First-principles data

[PBEsol ΔSCF on r²SCAN+rVV10 geometries] Si(110), with one H on each top Si atom, surface Si atom (bonded to 3 Si, and to O and Ru of the adsorbate; 2.0 Å below the adsorbate-free surface's top heavy atom) beside reacted RuO4 (split into HO3Ru (with H from the slab, on Si) and O (on Si)), coverage 0.80 per nm² (remark: its lab check passed, but had no case like this; other products may be lower): binding energy Eb of the silicon 2p3/2 level with respect to the vacuum level of the surface without adsorbates (calibrated to one measured line) = 104.61 eV, Si 2p3/2 BE shift from the substrate signal = 0.58 eV